{"compound": "trigonal Fe3 Ga1 O6", "space_group": "P3", "system": "transition: Curie", "method": "r²SCAN fit to orders, Monte Carlo", "TC from Jij fitted to energies of spin configurations [K]": 979}
{"compound": "orthorhombic Ga6 Mn1 Ru1", "space_group": "Cmmm", "method": "r²SCAN", "maximum local moment m_max [Bohr magnetons]": 1.69, "μ_0M_s [T]": 0.00, "E(lowest non-FM order) − E(FM) [meV per magnetic atom]": -31}